Calculated properties

| Crystal | Case | Method | Remark | log10 of the rate coefficient for barrier crossing in s⁻¹ at 25 °C | log10 of the rate coefficient for barrier crossing in s⁻¹ at 250 °C | log10 of the rate coefficient for barrier crossing in s⁻¹ at 600 °C |
|---|---|---|---|---|---|---|
| Ru(10-10) with 6.5×10¹⁴ Cl/cm² on its terrace | etch step *RuO2 + *Cl → RuO2Cl(g) (the Ru is an adatom, and takes Cl from the terrace), 0.92 nm² supercell | transition-state theory on RPBE//r2SCAN+rVV10 | not checked against measurements; its electronic state is in doubt; r2SCAN+rVV10's magnetism here may be an artefact; the products lie above the transition state | 9.0 | 10.6 | 11.4 |